Calculated properties

compound, system, functional, remark, ΔE(molecule → 2 OH) [eV]
one added water molecule (whole or as two hydroxyls) in amorphous InGaZnO4 of low density (5.53 g/cm³), "at a site beside a void where it rests at charge 0 as two hydroxyls, with O bonded to Zn at 1.96 Å, In at 2.22 Å, and O bonded to In at 2.23 Å, In at 2.23 Å, In at 2.57 Å", DD-PBE0, "a learned potential made the glass; not checked against measurements, and a related check on crystals missed; one site in one model; includes a lasting rearrangement of the glass", -0.50